DFT results

wurtzite Al0.67Sc0.33N in which Ca replaces 12.5% of the cations and 4.17% of the N sites are left vacant for charge compensation, σ = 0, monodomain, single SQS configuration, Al26Sc16Ca6N46; r²SCAN+rVV10 (remark: linear only in small strains); clamped-ion term e33^(0): -0.31 C/m²; ion-relaxation contribution to e33: 3.42 C/m²; clamped-ion C33: 315 GPa
IrF6/Al(C2H5)3 thermal ALD of IrAl (IrF6 dosed first) on Al/Ir-terminated IrAl(110), doses: 10 Pa for 2 s then 100 Pa for 10 s, with 5 s purges; a mean-field microkinetic model on rev-vdW-DF2 (worse than guessing on published processes) (remark: this model missed its lab check; saturation is unsure, as dense layers rebuild the surface; by-products leave only because the model's crowding weakens their binding; self-limited growth, with solid C favoured; the outcome rests on a by-product's vapour pressure, which is very unsure; the cycles swing, perhaps falsely, and their mean is taken); net Al growth per cycle at 400 °C: 0.64 atoms/nm²; net Ir growth per cycle at 400 °C: 0.68 atoms/nm²
CH4 adsorbed on the Al-terminated (001) face of θ-CuAl2 after preadsorption of 4.1 CH3 species per nm², lateral cell area: 1.46 nm²; RPBE//rev-vdW-DF2 (remark: the same calculation in rev-vdW-DF2 missed its lab check on clean surfaces; the surface itself rearranges); chemisorption or physisorption energy (negative if bound): -0.02 eV; change in adsorption energy relative to the clean surface (positive = weaker binding): -0.07 eV
gas-phase ligand-exchange reaction MoO2F2 + Al(CH3)2Cl → MoO2ClF + Al(CH3)2F; ωB97X-D3(BJ); S(products) − S(reactants) at 298 K and 1 bar: 8.6 J/(mol K); change in zero-point energy on reaction: -0.2 kJ/mol
cubic LiPt7 in Fm-3m, No. 225, r2SCAN-optimized geometry; LAK; ρ₀λ figure of merit in the constant-mean-free-path approximation: 5.48 ×10⁻¹⁶ Ω m²
bimolecular gas-phase addition step HCHO + OsO4 → OsO2(HCOO)(OH); ωB97M-V//ωB97X-D3(BJ); Eckart transmission coefficient for the highest-energy transition state at 100 °C: 2.9; Eckart transmission coefficient for the highest-energy transition state at 200 °C: 1.9; Eckart transmission coefficient for the highest-energy transition state at 300 °C: 1.5; Eckart transmission coefficient for the highest-energy transition state at 400 °C: 1.3
amorphous indium gallium oxide with an atomic In:Ga ratio of 1:2, In atom (bonded to 5 O; 3.48 Å from the defect) at an O vacancy holding one H (charge +1; as H on metal; the missing O was bonded to 2 In and 2 Ga; nearest metals Ga at 1.8 Å, Ga at 2.2 Å, In at 2.3 Å, In at 2.7 Å and Ga at 3.5 Å); LAK on r²SCAN geometries (remark: such values missed their lab check, which had only other elements; a learned potential made the glass; includes a lasting rearrangement of the glass); C_Q(¹¹⁵In): 383 MHz
2×1-reconstructed clean Si(001), reaction Si2H6(g) → Si2H5* + H* (dissociative adsorption; Si2H5 goes to the C atom and H to the Si atom) at the two atoms of one dimer (bare Si and bare C), lateral cell area of 2.36 nm²; transition-state theory on r²SCAN+rVV10 (remark: this method missed its lab check on barriers); base-10 logarithm of the rate constant (s⁻¹) at 800 °C, with the adsorbed state as the initial state: 11.7; base-10 logarithm of the rate constant (s⁻¹) at 1000 °C, with the adsorbed state as the initial state: 11.8
amorphous indium zinc oxide with an atomic In:Zn ratio of 2:1, In atom (with a share of the trapped electrons; neighbours O at 2.15, 2.18 and 2.36 Å; H at 1.99 Å; nearest metal Zn at 2.87 Å; 1.85 Å from the defect) at an O vacancy holding one H (charge -1; as H on metal; the missing O was bonded to 3 In and 1 Zn; nearest metals In at 1.8 Å, In at 2.0 Å, Zn at 2.1 Å, In at 3.2 Å and In at 3.4 Å); HSE06 ΔSCF on r²SCAN geometries (remark: not checked against measurements; a learned potential made the glass; it may ionize in a larger cell; metals trap two of the electrons, and in HSE06 such forms are almost never as stable as charge +1; includes a lasting rearrangement of the glass; without the cell's charged background, about 0.2 eV higher per unit of positive charge); In 3d XPS binding energy shift vs. the mean over In atoms in the defect-free film: -0.51 eV
clean Mo(110), reaction InMe3 → InMe2* + Me* (InMe3 = trimethylindium) at a full inhibitor layer of (dimethylamino)trimethylsilane (bound by SiMe3(NMe2) → SiC5H14N* + ½ H2; 2.0 per nm²), less one molecule per cell,, A = 1.54 nm², P = 10 Pa; transition-state theory on optB88-vdW//r²SCAN+rVV10 (remark: not checked against measurements; an upper limit; other bonds change too; with estimated vibrations); common logarithm of the net per-site reaction rate in s⁻¹ at 150 °C, competition from other reactions ignored: 4.3; common logarithm of the net per-site reaction rate in s⁻¹ at 250 °C, competition from other reactions ignored: 4.3; common logarithm of the net per-site reaction rate in s⁻¹ at 350 °C, competition from other reactions ignored: 4.2
InGaZnO4 (amorphous), Zn atom (with a share of the trapped electrons; neighbours O at 1.96, 2.03 and 2.05 Å; nearest metal In at 2.67 Å; 1.94 Å from the defect) at an O vacancy holding one H (charge -1; as H on metal; the missing O was bonded to 1 In, 1 Ga and 1 Zn; nearest metals In at 1.8 Å, Zn at 1.9 Å, Ga at 2.1 Å, In at 2.7 Å and In at 3.5 Å); LAK ΔSCF on r²SCAN geometries (remark: not checked against measurements; a learned potential made the glass; it may ionize in a larger cell; metals trap two of the electrons, and in HSE06 such forms are almost never as stable as charge +1; without the cell's charged background, about 0.2 eV higher per unit of positive charge); Zn 2p XPS binding energy shift vs. the mean over Zn atoms in the defect-free film: -0.34 eV
trigonal SiO2 in P3121, No. 152, α-quartz type, equibiaxial tensile strain in the (11-20) plane, relaxed along the plane normal; r2SCAN meta-GGA; mean in-plane true stress σ_∥ (biaxial ε = 16%): 27.8 GPa; mean in-plane true stress σ_∥ (biaxial ε = 18%): 31.4 GPa; mean in-plane true stress σ_∥ (biaxial ε = 20%): 34.8 GPa; mean in-plane true stress σ_∥ (biaxial ε = 22%): 38.0 GPa; mean in-plane true stress σ_∥ (biaxial ε = 24%): 40.9 GPa